formula  symmetry  case  theory  result
Y3RhPd2In2Sn  Amm2  -  DFT (r2SCAN)  formation enthalpy -0.93 eV per atom
MgScCo4B4  P4/mmm  neutral B vacancy (site 1 of 2), 40-atom cell, from the pure elements  DFT (r2SCAN)  defect formation energy 2.15 eV
(10-10) Al3PAs2 surface  P63mc  3.4 Å thin film  vdW-DF-cx  valence band maximum below the vacuum level 5.73 eV
(110) Sr2Zn3 surface  Cmce  7.4 Å thin film  PET-MAD-S 1.6 (machine-learned potential)  E_surf 0.62 J/m²
PbSnSTe  Cm  -  HISS  CBM effective mass 0.22 m₀
Ni2InBi  P-6m2  germanium incorporated on the bismuth sublattice (GeBi) (site 1 of 2), 1 out of 9  SevenNet-l3i5 (machine-learned potential)  substitution energy E_sub -0.71 eV
(100) Sr2CuGaO3S surface  P4/nmm  5.8 Å thin film  r²SCAN+D4  valence band maximum below the vacuum level 3.02 eV
Ti2VC  P63/mmc  -  DFT (r2SCAN)  D(E) averaged from about 0.2 eV below to about 0.2 eV above E_F 1.007 states/eV per atom